DFT results

CaMg₆MnO₈ [#123] was studied in DFT-HSE06, where its calculated Eg equals 3.9 eV.
Within DFT-HSE06, LiOsF₆ [#148] is found to have a calculated Eg of 3.6 eV.
Within DFT-HSE06, Au₂InSb [#187] is found to have a calculated Eg of 0.0 eV.
Within DFT-HSE06, MgPdSn [#62] is found to have a calculated Eg of 0.0 eV.
K₃Np(PO₄)₂ [#11] was studied in r²SCAN+U, where its calculated Eg equals 2.9 eV.
NaInGe₂O₆ pyroxene was studied in DFT-HSE06, where its calculated Eg equals 4.4 eV.
Within DFT-HSE06, BaMgSn [#194] is found to have a calculated Eg of 0.1 eV.
RbMgPdCl₆ [#5] was studied in DFT-HSE06, where its calculated Eg equals 1.8 eV.